Simulation summary

r²SCAN gives an O atom (bonded to 1 In, 1 Ga and 1 Zn; 3.18 Å from the defect) at interstitial H (charge -1; as a hydroxyl; nearest metals Zn at 2.4 Å, In at 2.6 Å, In at 3.0 Å, Ga at 3.2 Å and Ga at 3.2 Å) in low-density amorphous InGaZnO4 (5.24 g/cm³) (remark: not checked against measurements; a learned potential made the glass; metals trap two of the electrons, and in HSE06 such forms are almost never as stable as charge +1; includes a lasting rearrangement of the glass; without the cell's charged background, about 0.2 eV higher per unit of positive charge; with the core hole its sign may differ) an initial-state O 1s binding-energy shift (relative to its element's mean in the defect-free film) of 0.11 eV and an initial-state O 1s binding-energy shift (relative to the same atom without the defect) of -0.02 eV.